Calculations on La3OsSi2 (Pnma) with PBEsol yield a logarithmic mean energy of the phonons that couple of 10.7 meV, a London penetration depth without defects of 131 nm, a coherence length without defects of 17 nm, a spread of the superconducting gap over the Fermi surface of 33 % and a product of λ and the phonons' mean square energy of 231 meV². With PBEsol, we obtain for CaNbN2 (No. 166) a logarithmic mean energy of the phonons that couple of 22.3 meV, a London penetration depth without defects of 58 nm, a coherence length without defects of 16 nm, a spread of the superconducting gap over the Fermi surface of 21 % and a product of λ and the phonons' mean square energy of 1347 meV².